Crystal  Case  Functional  Remark  Result
additional Cl atom in a-Ru72B28  mean over cells, without zero-point energy  PBEsol on rescaled r²SCAN geometries  not checked against measurements; a most stable site has a host atom moved to another place, and a lower one may have been missed; a site's energy may be too low, if the glass itself settled; a cell of the glass isn't fully settled; a learned potential made the glass  solution energy at the most stable site (per atom, from Cl2 gas) 1.71 eV
amorphous GaZnO_x (Ga/Zn = 5/1)  Ga atom (bonded to 4 O; 2.89 Å from the defect) at interstitial H (charge -1; as a hydroxyl; nearest metals Ga at 2.4 Å, Ga at 2.5 Å, Ga at 2.5 Å, Ga at 2.7 Å and Ga at 2.9 Å)  r2SCAN  such values missed their lab check; a learned potential made the glass; metals trap two of the electrons; includes a lasting rearrangement of the glass  quadrupole coupling C_Q of ⁷¹Ga 12.3 MHz; field-gradient asymmetry η 0.38
the aqueous cleavage of the Ge-O bond of Ge(OH)3-OSiH3 (a cluster model of SiGe's oxide) by acid hydrolysis with H3O⁺  no further explicit waters, etchant at 1 mol/L, associative path  LC-ωPBE-D3(BJ)/SMD//B3LYP-D4  this method missed its lab check; the vibrations don't confirm a saddle; with so few waters the separated reactants lie too high, so the etchant seems too reactive  Gibbs energy of the second transition state relative to the separated reactants (Ge-O breaks, 25 °C) 46.9 kJ/mol
Mg diffusion in bulk fcc Ir  -  RPBE  the same calculation in r2SCAN missed its lab check  migration barrier of the pair of substitutional Mg and a vacancy on Ir sites 2.46 eV
adsorbate-free W (110) facet  surface W atom (bonded to 10 W, and to C of the adsorbate; 0.1 Å below the adsorbate-free surface's top heavy atom; one of 2 alike) beside intact adsorbed RuCpEt(CO)2, coverage 0.88 per nm²  RPBE ΔSCF on r²SCAN+rVV10 geometries  its lab check passed, but had no case like this  core-level W 4f7/2 binding energy (from the Fermi level, calibrated to one measured line) 30.99 eV; core-level W 4f7/2 binding-energy shift (relative to the substrate's own line) -0.40 eV
hydroxylated β-Ga2O3(010) surface with 5.8 terminal and 5.8 bridging OH groups per nm²  surface Ga atom (bonded to 4 O, and to S of the adsorbate; 1.9 Å below the adsorbate-free surface's top heavy atom) beside the adsorbed product of the step OH* + H2S → SH* + H2O, coverage 0.73 per nm²  r²SCAN on r²SCAN+rVV10 geometries  the product may have lower forms  Bader charge of Ga (ground state) 1.80 e; Bader charge of Ga (with the core hole, counting its charge) 2.13 e
α-cristobalite SiO2(101) surface with 4.9 single silanol groups per nm²  band of the antisymmetric Si-O stretch of O bonded to two Si (one mode per cell) at the reacting site before the step O-SiMe3* + ZrCl4 → O-ZrCl3* + SiMe3Cl (earlier: SiMe3(NMe2) binds at O-H and loses NMe2 as HNMe2), 1.6 nm² cell  PBEsol  not checked against measurements  infrared intensity (per cell, field normal to the surface) 350 km/mol
reaction Zr(CH3)Cp2* → ZrCp2* + CH3* on Si-terminated ZrSi2(021) (axes c < a < b)  -  rev-vdW-DF2  -  Zr-C distance in the transition state (breaking bond) 3.30 Å; magnitude of the transition state's imaginary frequency (rigid slab) 155 cm-1; net Bader charge on the adsorbate in the transition state 0.14 e; zero-point correction to the forward barrier 0.00 eV
the transition state of the gas-phase reaction Mo(N(CH3)2)4 + cyclo[NHSiH2NHSiH2] → Mo(NHSiH2NHSiH2N(CH3)2)(N(CH3)2)3  singlet path, step 1 of 2; second reactant: a molecular model of a silazane ring of two Si; surface modeled: silicon nitride  ωB97X-D3(BJ)  -  Si-N distance (bond that the reaction forms) 2.18 Å; Si-N Mayer bond order (bond that the reaction forms) 0.38
amorphous In-Ga-Zn-O (In:Ga:Zn = 1:2:1)  O atom (bonded to 1 In and 2 Ga; 2.72 Å from the defect) at an O vacancy holding one H (charge +1; as H on metal; the missing O was bonded to 2 In, 1 Ga and 1 Zn; nearest metals Zn at 2.0 Å, In at 2.2 Å, In at 2.3 Å, Ga at 2.5 Å and In at 3.3 Å)  LAK on r²SCAN geometries  such values missed their lab check; a learned potential made the glass  quadrupole coupling C_Q of ¹⁷O 5.30 MHz
amorphous In-Ga-Zn-O (In:Ga:Zn = 2:1:2)  O atom (bonded to 1 In, 1 Ga and 2 Zn; 3.87 Å from the defect) at interstitial H (charge +1; as a hydroxyl; nearest metals Zn at 2.5 Å, Ga at 2.5 Å, Zn at 2.5 Å, In at 2.7 Å and In at 2.7 Å)  r2SCAN  such values missed their lab check; a learned potential made the glass; includes a lasting rearrangement of the glass  quadrupole coupling C_Q of ¹⁷O 2.52 MHz; field-gradient asymmetry η 0.63
F-doped amorphous Ga-Zn-O (one F_O, Ga:Zn = 1:1)  at an O site originally bonded to Ga at 1.83 Å, Ga at 1.88 Å, Zn at 1.99 Å  HISS  a learned potential made the glass; not checked against measurements; one site in one model  Fermi level, counted upwards from the conduction band minimum, at which the ion takes two electrons and parts into a neutral O vacancy and a distant ion (charge +1) -0.03 eV
anatase TiO2  point defect Cr_Ti, charge -1, spin 3/2, about D2d symmetry, nucleus: Ti with 6 O at 1.90 to 2.01 Å, 3.01 Å from the atom with the most spin, mean of 4 alike  r²SCAN on HSE06 geometries  -  net spin on the atom (in its Voronoi cell) 0.013 electrons
amorphous In-Ga-Zn-O (In:Ga:Zn = 10:1:1)  O atom (neighbours In at 2.15 Å (which has 5 O), In at 2.17 Å (6 O), In at 2.20 Å (6 O), In at 2.24 Å (6 O)), defect-free, quenched sample 7, 1 eV broadening, energy scale calibrated to ZnO's measured peak  r²SCAN with a full core hole  such values missed their lab check; a learned potential made the glass  onset of the O K-edge absorption (where the cross-section reaches 0.25 Mb) 531.50 eV; centroid of the O K-edge absorption (over 528 to 548 eV) 538.30 eV; peak energy of the O K-edge absorption (1st of 3 peaks) 533.3 eV; peak energy of the O K-edge absorption (2nd of 3 peaks) 535.9 eV; peak energy of the O K-edge absorption (3rd of 3 peaks) 538.2 eV
reaction Al(iPr-amd)(C2H5)2* → Al(iPr-amd)(C2H5)* + C2H5* on Al/Cu-terminated η2-CuAl(001) (axes b < c < a)  iPr-amd: N,N'-diisopropylacetamidinate  harmonic transition-state theory on optB88-vdW//rev-vdW-DF2  the same calculation in rev-vdW-DF2 missed its lab check on barriers; the barrier may be too low, as DFT didn't follow the whole path  log10 of the forward rate constant in s⁻¹ (200 °C) 10.8; log10 of the forward rate constant in s⁻¹ (300 °C) 11.4; log10 of the forward rate constant in s⁻¹ (400 °C) 11.7; log10 of the backward rate constant in s⁻¹ (300 °C, per site at unit coverages) 0.4; log10 of the reaction probability per collision from the gas (300 °C) 0.0
H diffusion along the coincidence interface of Cu(111) with β-Si3N4(0001)  matched at 9:1 surface cells, rotated by 0°, Si3N4 strained by -0.3% and -0.3%  PBEsol  the same calculation in r2SCAN missed its lab check; an idealized interface  energy of the substitutional H above the most stable state of H there 0.77 eV; energy of the interstitial H above the most stable state of H there 0.00 eV